formula	space group	case	theory	remark	result	expt.
ZrCuSiP	#129	(100) surface, 5.3-Å-thick slab	DFT-LDA	-	vacuum work function 4.67 eV	-
SnSi$_5$	#44	(010) surface, H-passivated thin film, t = 11.9 Å	r2SCAN meta-GGA	-	valence band maximum below the vacuum level 4.40 eV	-
β-Si$_3$N$_4$	-	-	HSE06@PBE	-	calculated maximum bandgap in the neighbourhood of the Fermi energy 5.710 eV; calculated ε(lowest unoccupied) − ε(highest occupied) 5.710 eV	Si3N4 (amorphous): band gap = 5.0 eV (stoichiometric)
rocksalt PbTe	#225	substitutional bismuth on the lead site (BiPb), 1 out of 16	DFT-LDA	doubtful: it includes the strain energy of another functional's geometry	ΔE$_{sub}$ 0.69 eV	-